First-principles data

monoclinic Ge2Sb4SeTe7 (Pm) by r²SCAN+rVV10 => shortest Ge nearest-neighbour distance 2.810 Å, maximum distance from Ge to its first-shell neighbors 2.815 Å
monoclinic Ge4Si5C3 (Cm) by r2SCAN meta-GGA (remark: doubtful) => shortest Ge nearest-neighbour distance 1.806 Å, maximum distance from Ge to its first-shell neighbors 3.287 Å
monoclinic Y6Cu6InGe2 (C2/m) by r2SCAN meta-GGA => shortest Ge nearest-neighbour distance 2.681 Å, maximum distance from Ge to its first-shell neighbors 2.681 Å
monoclinic SnGeSSe (P21/m) by r²SCAN+rVV10 => shortest Ge nearest-neighbour distance 2.430 Å, maximum distance from Ge to its first-shell neighbors 2.586 Å